Calculated properties

[transition-state theory on ωB97M-V//r2SCAN+rVV10] amorphous Si3N4 with 4.3×10¹⁴ cm⁻² NH2 and 4.3×10¹⁴ cm⁻² NH, reaction Ru(chd)(CO)3 → Ru(chd)(CO)2* + CO (Ru(chd)(CO)3 = tricarbonyl(1,3-cyclohexadiene)ruthenium) at a full inhibitor layer of acetylacetone (enol) (bound by Hacac + NH2* → C5H7O2* + NH3; 3.4 per nm²), less one molecule per cell,, 1.16 nm² periodic slab, gas held at 10 Pa (remark: not checked against measurements; a lower path may exist; from a constrained structure, not a true saddle; its edge-sharing tetrahedra may be unusually reactive; one patch of a glass that a learned potential made; the slab has a lower form; with estimated vibrations): log10 of the rate constant from the adsorbed state in s⁻¹ at 250 °C = -6.8
[r2SCAN-D4//ωB97M-V] gas-phase reaction AsH2I → AsH + HI (remark: not checked against measurements; the saddle lies below the separated products; the products need a change of spin): single-step barrier height in enthalpy at 298 K = 198.0 kJ mol⁻¹
[DFT-HSE06] Al-V co-doped m-ZrO2 (P21/c), 6.25 cat% Al and 6.25 cat% V, fully relaxed Zr28Al2V2O64 supercell, one special quasi-random structure (remark: not checked against measurements): theoretical band-gap energy (counting any defect levels) = 3.67 eV
[r2SCAN-D4//ωB97X-D3(BJ)] gas-phase dissociative electron attachment e⁻ + In(CH2tBu)Cl2 → InCl2 + CH2tBu⁻ (remark: not checked against measurements): thermochemical threshold Eth(0 K) = 2.42 eV
[r2SCAN+rVV10] short-circuited Mo(110)/Hf0.5Zr0.5O2(001)/Mo(110) capacitor with a polar Pca2_1 film, 8 cation planes thick, ordered alloy, bcc Mo strained to fit the film, abrupt single-domain model, polarization counted from cubic fluorite, with 1/2 O removed and 1/2 N added for each outermost cation at its top interface, polarized toward the top interface, at the interface that the polarization points away from (remark: not checked against measurements): N_contacts/A for O(film)–Mo(electrode) = 18.9 per nm², closest O(film)···Mo(electrode) contact = 2.07 Å, mean contact distance d(O_film–Mo_electrode) = 2.19 Å, N_contacts/A for Hf(film)–Mo(electrode) = 12.6 per nm², closest Hf(film)···Mo(electrode) contact = 2.94 Å, mean contact distance d(Hf_film–Mo_electrode) = 3.41 Å
[DFT-r2SCAN] InGaZnO4 (amorphous, low density, 5.24 g/cm³), O atom (bonded to 1 In, 1 Ga and 2 Zn; 2.36 Å from the defect) at an O vacancy (charge 0; the missing O was bonded to 2 Ga and 1 Zn; nearest metals Ga at 1.5 Å, Ga at 1.6 Å, Zn at 1.9 Å, Zn at 3.1 Å and Ga at 3.7 Å) (remark: such values missed their lab check; a learned potential made the glass): ¹⁷O quadrupole coupling constant (C_Q) = 3.27 MHz, EFG asymmetry parameter η = 0.40
[r2SCAN-D4//ωB97X-D3(BJ)] gas-phase dissociative ionization e⁻ + SiH2(NMe2)2 → SiH(NMe2)2⁺ + H + 2 e⁻ (remark: not checked against measurements): thermochemical threshold Eth(0 K) = 9.23 eV
[r2SCAN+rVV10//rev-vdW-DF2] SiH3N(C(CH3)(NCH3))(CH3)/Si-terminated NiSi2(111) (remark: the same calculation in rev-vdW-DF2 missed its lab check): binding energy to the surface (negative if bound) = -1.21 eV, formation energy ΔEf with respect to gaseous CH4, NH3, SiH4 and H2 = 3.67 eV
[DFT-HSE06] alpha-quartz silicon dioxide in P3_221, migration of the Fe interstitial, path: the lowest for long-range travel along one line, charge +1 (remark: the supercell may bias an open shell's anisotropy; not checked against measurements): ∂Em/∂ε_biax in the (001) plane, tensile strain positive = 18 meV/%, lowest (signed) strain coefficient of the migration energy among orientations, under uniaxial tension along [100] = -5 meV/%, (∂Em/∂ε)_max over orientations, uniaxial stress along [100], tension positive = 32 meV/%
[ωB97M-V//ωB97X-D3(BJ)] gas-phase reaction Hf(CH3)2Cp2 + Si(NH2)4 → Hf(NHSi(NH2)3)(CH3)2Cp + CpH, second reactant: a molecular model of an amino group; surface modeled: silicon nitride (remark: not checked against measurements; the new group bends back onto the metal, which a surface may not allow): molar reaction enthalpy ΔrH at T = 298 K = 41.6 kJ mol⁻¹, Gibbs free energy of the products relative to the reactants at 100 °C and 1 bar = 36.8 kJ mol⁻¹, Gibbs free energy of the products relative to the reactants at 200 °C and 1 bar = 36.4 kJ mol⁻¹, Gibbs free energy of the products relative to the reactants at 300 °C and 1 bar = 36.2 kJ mol⁻¹, Gibbs free energy of the products relative to the reactants at 400 °C and 1 bar = 36.1 kJ mol⁻¹
[HSE06 on r2SCAN geometries] amorphous indium gallium oxide with an atomic In:Ga ratio of 2:1, O atom (bonded to 2 In and 1 Ga at 1.85 to 2.15 Å) (the higher in coupling of 2 such), quenched structure 2, no defects (remark: such values missed their lab check; a learned potential made the glass): ¹⁷O quadrupole coupling constant (C_Q) = 6.13 MHz
[rev-vdW-DF2] S absorbed interstitially just under the (0001) surface of Ru, S in its lowest-energy position at 2.15–4.3 Å depth, 1.7 atoms nm⁻² (remark: this method missed its lab check on pure metals; metastable, as a structure with a displaced host atom lies lower): sulfur absorption energy from H2S gas with release of H2 gas (positive = endothermic) = 4.07 eV, relative energy vs. surface S = 6.74 eV
[PBEsol + Boltzmann transport with a constant mean free path] CaNi2P2 in I4/mmm, r2SCAN structure (remark: the same calculation in r2SCAN missed its lab check): initial slope dρ_H/dB of the ordinary Hall resistivity for B ∥ a at 295 K (negative if electron-like) = -0.379 ×10⁻¹⁰ m³/C, low-field ordinary Hall coeff. (295 K, B ∥ c, n-type negative) = -0.010 ×10⁻¹⁰ m³/C, ordinary Hall coefficient R0 in the weak-field limit at 295 K, averaged over directions (negative for electron-like carriers) = -0.256 ×10⁻¹⁰ m³/C
[scalar-relativistic r2SCAN] an isolated pair of neutral Zn and Ba atoms, lowest electronic state found, positive if the Ba end is positive: dipole moment with the atoms 2.2 Å apart = 7.39 D, dipole moment with the atoms 2.4 Å apart = 7.56 D, dipole moment with the atoms 2.6 Å apart = 1.45 D, dipole moment with the atoms 2.8 Å apart = 1.64 D, dipole moment with the atoms 3 Å apart = 1.94 D, dipole moment with the atoms 3.25 Å apart = 2.25 D
[r2SCAN+rVV10] AlN (wurtzite), Gd content 33.3% of cation sites, film orientation (0001), +2% biaxial strain, Al32Gd16N48 simulation cell, one quasi-random structure: crystallographic density = 5.402 g/cm^3, effective IR-active phonon frequency for E ⊥ c = 504 cm⁻¹, effective polar phonon frequency along c = 417 cm⁻¹
[r2SCAN on r2SCAN+rVV10 geometries] Y in place of Hf paired with a vacancy of O at the 180° domain wall on (110) in polar orthorhombic (Pca21) HfO2, with the tetragonal pattern reversed and the polar layers in register, charge +1, defect at (0, 0, 0) and (0.25, -0.25, 0.25) of the non-polar parent's cell, 3-fold O site, one defect per 73 Å² of wall, wall moving with oxygen crossing the cation plane (remark: not checked against measurements; depends on the cell's width): activation energy for motion of an equal area of pristine domain wall = 0.283 eV
[DD-PBE0] F_O defect in a-In-Ga-Zn-O with a cation ratio of In:Ga:Zn = 1:1:4, O site, first shell in the undefected cell: 2 Zn at 1.97, 1.97 Å + 2 In at 2.08, 2.48 Å (remark: a learned potential made the glass; not checked against measurements; one site in one model): trap depth Ec − Et (+/-) = -0.53 eV
[transition-state theory with Eckart tunneling on ωB97M-V//ωB97X-D3(BJ)] gas-phase protolysis Ru(EtCp)(dmpd) + CH3OH → Ru(CH3O)(dmpd) + EtCpH, EtCpH: 1-ethylcyclopentadiene, dmpd: 2,4-dimethylpentadienyl (remark: this method missed its lab check on rates): log10 of the ratio of reaction rate to collision rate at 100 °C in the high-pressure limit = -29.4, log10 of the ratio of reaction rate to collision rate at 200 °C in the high-pressure limit = -24.3, log10 of the ratio of reaction rate to collision rate at 300 °C in the high-pressure limit = -21.0, log10 of the ratio of reaction rate to collision rate at 400 °C in the high-pressure limit = -18.7
[CCSD(T)//ωB97X-D3(BJ)] gaseous TiF3(NH3), name: amminetrifluorotitanium (remark: not checked against measurements): adiabatic ionisation energy = 7.19 eV, EA_v = 0.17 eV
[r2SCAN-D4/SMD//B3LYP-D4] Si-Si scission by NH2O⁻(aq) (Si model cluster: Si(SiH3)2(OH)-SiH3), explicit solvation by 3 further H2O, 1 mol dm⁻³ etchant, by an associative mechanism (remark: this method missed its lab check): Gibbs free energy of the product complex relative to the separated reactants at 25 °C = -87.7 kJ mol⁻¹
[ωB97M-V//ωB97X-D3(BJ)] gas-phase dissociation Nb(O)Me3⁺ → NbMe3 + O⁺ (remark: not checked against measurements): dissociation energy D_0 = 12.42 eV
[PBEsol on HSE06 geometries] wurtzite ZnO in P63mc, vacancy of O next to a vacancy of Zn, charge +1, spin 1/2, about C1 symmetry, nucleus: O with 4 Zn at 1.96 to 1.98 Å, 3.02 Å from the atom with the most spin: isotropic hyperfine parameter a for ¹⁷O = -1.14 MHz, axial component of the ¹⁷O hyperfine tensor, (A∥ − A_iso)/2 = -6.10 MHz, ¹⁷O CQ = -0.61 MHz, Voronoi spin population of the atom = 0.036 electrons
[ωB97M-V//ωB97X-D3(BJ)] dissociative electron ionisation of an isolated RuCl2 molecule into RuCl⁺, atomic chlorine and 2 outgoing electrons (remark: not checked against measurements): thermochemical threshold Eth(0 K) = 12.11 eV
[HSE06 on r2SCAN geometries] amorphous In-Ga oxide (In:Ga = 1:1), H atom (neighbours Ga at 1.61 Å (which has 3 O), Ga at 2.00 Å (5 O); nearest O at 2.53 and 2.54 Å) at an O vacancy holding one H (charge 0; as H on metal; the missing O was bonded to 3 Ga; nearest metals Ga at 1.8 Å, In at 2.0 Å, Ga at 2.7 Å, Ga at 3.3 Å and Ga at 3.4 Å) (remark: not checked against measurements; a learned potential made the glass; this form is never the stable one in HSE06): isotropic hyperfine constant A_iso of ¹H = 31.7 MHz, ¹H hyperfine interaction along the principal axis of weakest coupling = 28.6 MHz, principal ¹H hyperfine coupling constant of intermediate magnitude = 29.3 MHz, largest-magnitude principal value of the ¹H hyperfine tensor = 37.2 MHz
[r2SCAN-D4//ωB97X-D3(BJ)] gaseous ZnCl(Me-amd), name: chloro(N,N'-dimethylacetamidinato)zinc (remark: not checked against measurements): ionisation energy (vertical) = 7.83 eV, adiabatic ionisation energy = 7.63 eV, adiabatic EA = 0.24 eV, vertical detachment energy (VDE) of the anion = 1.41 eV
[transition-state theory on r2SCAN+rVV10] hydrogenated amorphous silicon carbide (SiC:H) with 42% H (modelled as Si40C44H60), reaction Si-CH3 + HCl → Si-Cl + CH4 of one molecule with one Si-CH3 bond, at one 1.89 Å bond picked as typical, with the attacked Si bonded to 3 C and 1 Si, and the leaving C to 3 H and 1 Si at angles of 107°, 107° and 119° to the bond (remark: not checked against measurements; the glass is a bond-switching model; the highest of 2 saddles; no tunnelling or back reaction): pre-exponential factor including the ZPE term at 25 °C (log10 of the value in s⁻¹) = 10.0, common logarithm of the rate constant in s⁻¹ at T = 400 °C, given a molecule neighboring the bond = -4.6, log10 of the reaction rate per bond in s⁻¹ at 400 °C, in equilibrium with the gas at 1 bar = -7.1, pre-exponential factor including the ZPE term at 400 °C (log10 of the value in s⁻¹) = 10.8, common logarithm of the rate constant in s⁻¹ at T = 900 °C, given a molecule neighboring the bond = 2.2, log10 of the reaction rate per bond in s⁻¹ at 900 °C, in equilibrium with the gas at 1 bar = -1.8
[rev-vdW-DF2] atomic Si adsorbate on the Al-terminated Al3Ta (110) facet, Si at 1.4 at./nm², strongest binding site (remark: metastable, as a structure with a displaced host atom lies lower): smallest of the three silicon vibration frequencies in the rigid-lattice approximation = 58 cm⁻¹, Si vibrational frequency (second highest of three modes, frozen lattice) = 202 cm⁻¹, highest of the three vibrational frequencies of Si (host atoms fixed) = 263 cm⁻¹
[DD-r2SCAN + one-dimensional multiphonon theory with HSE06 coupling] monoclinic hafnium dioxide in P2_1/c, H interstitial paired with the N interstitial (H(i)–N(i)), total magnetization (μB): 0 for q = 0, 1 for q = -1 (remark: a lower electronic state was found; one charge is never the lowest (negative U); from an extrapolated curve; other routes probably dominate; such values missed their lab check badly, and real capture can be far faster): direct NMP electron capture cross section, 300 K, charge state 0 = 1.4e-20 cm²
[RPBE] 3-atom Mo cluster on bare C54-TiSi2(001), best structure from the search, no reaction with the substrate (remark: the same calculation in r2SCAN+rVV10 missed its lab check; rests on an intact structure that is metastable against reacting with the surface; the thin slab distorts; the surface is metastable, as it has a lower form): per-atom dissociation energy of the supported cluster into isolated adatoms = 0.53 eV, binding energy of one atom to the rest of the adsorbed cluster, relative to an isolated adatom (positive if bound) = 0.89 eV, formation energy per atom with respect to bulk metal = 1.31 eV, per-atom atomisation energy of the adsorbed cluster into gas-phase atoms, leaving the clean slab = 4.34 eV
[r2SCAN+rVV10] Co(0001) with its terrace covered by 4.8 Br per nm², etch step *CoBr + *Br → CoBr2(g) (the Co is an adatom, and takes Br from the terrace), 0.84 nm² supercell: Co-Br separation at the saddle point (bond formed in the reaction) = 2.94 Å, Co-Br interatomic distance at the saddle point, shorter of two bonds the reaction breaks = 2.50 Å, Co-Br distance at the transition state, a bond that the reaction breaks, longer of two = 2.52 Å, lower bound on the imaginary frequency of the transition state = 34 cm⁻¹
[HSE06 on r2SCAN geometries] amorphous multicomponent oxide with In, Ga and Zn cations in a mole ratio of 1:4:1, Zn atom (neighbours O at 1.90, 1.99, 2.01 and 2.13 Å; H at 1.74 Å; nearest metal Zn at 2.96 Å; 1.74 Å from the defect) at interstitial H (charge 0; as H on metal; nearest metals Zn at 1.7 Å, Zn at 1.8 Å, Ga at 2.9 Å, Ga at 3.0 Å and In at 3.1 Å) (remark: a learned potential made the glass; the structure isn't a minimum in HSE06; the isotropic part lacks core polarization; this form is never the stable one in HSE06): isotropic part of the ⁶⁷Zn hyperfine interaction = -50.5 MHz, zinc-67 principal hyperfine parameter A of smallest magnitude = -35.0 MHz, ⁶⁷Zn hyperfine principal value (intermediate in magnitude) = -48.9 MHz, largest-magnitude principal component of the zinc-67 hyperfine interaction = -67.7 MHz
[ωB97M-V//ωB97X-D3(BJ)] gaseous CoF(CO)3⁻, anion of: tricarbonylfluorocobalt: 2S+1 (ground state) = 2